First-principles data

C<sub>13</sub>H<sub>5</sub>Cl<sub>4</sub>N<sub>2</sub>S in No. 2; r²SCAN+rVV10; energy above the convex hull 307 meV/atom; E<sub>coh</sub> 5.15 eV atom⁻¹